Calculations on Ti substituting for Ni at the Σ7 (321)[-111] symmetric tilt grain boundary in CsCl-type NiAl (1.09 solute atoms per nm²) with RPBE (remark: not checked against measurements) yield a segregation energy from the same sort of site in bulk NiAl (negative if bound) (most stable site) of -1.01 eV.